* In3AsSb2 (space group Cm, #8), +0.8% uniaxial strain along [010]: HSE06 DOS within ~0.2 eV of E_F 0.338 states/eV per atom
* Ru7Rh2Ni (space group P3m1, #156), -4.5% biaxial strain in the (0001) plane: HISS DOS within ~0.2 eV of E_F 0.615 states/eV per atom, energy difference ΔE with respect to the unstrained lattice 137.1 meV/atom, average of the two in-plane principal stresses (tension taken as positive) -42.32 GPa
* AuHg4 (space group I4/mmm, #139), on the lattice of AuAg4: r2SCAN DOS within ~0.2 eV of E_F 0.331 states/eV per atom
* Fe2Pd6CuAg (space group Cm): r2SCAN DOS within ~0.2 eV of E_F 0.562 states/eV per atom, spin polarization near E_F -47.69 %, largest local magnetic moment (spin contribution) 3.290 μ_B
* NiZn3 (space group I4/mmm), on the lattice of NiAu3: r2SCAN (remark: doubtful: the average over energy may be far from the value at the Fermi level itself, and can even change the other way) DOS within ~0.2 eV of E_F 0.409 states/eV per atom
* Co3Pt2PdNi2 (space group Pmmm, #47): PBEsol DOS within ~0.2 eV of E_F 1.200 states/eV per atom, spin polarization near E_F -67.03 %, largest local magnetic moment (spin contribution) 1.847 μ_B
* Ru2NiAl (space group Fm-3m), +1% biaxial strain in the (001) plane, other dimensions held: revTPSS DOS within ~0.2 eV of E_F 1.157 states/eV per atom, average Fermi velocity 2.667 10⁵ m/s
* Ni5PbSi (space group P4/mmm, #123): TM DOS within ~0.2 eV of E_F 0.250 states/eV per atom